compound & functional & C-H distance in the transition state (breaking bond) [Å] & magnitude of the transition state's imaginary frequency (rigid slab) [cm-1] & net Bader charge on the adsorbate in the transition state [e] & zero-point correction to the forward barrier [eV] \\
\hline
CHCHC(C)O(ads) → CCHC(C)O(ads) + H(ads) on the Ru(10$\bar{1}$5) surface & rev-vdW-DF2 & 1.63 & 743 & -1.38 & -0.12 \\
the reaction CH3CCH3* → CH3CCH2* + H* on Ni/Si-terminated NiSi(111) & rev-vdW-DF2 & 1.52 & 865 & -0.92 & -0.17 \\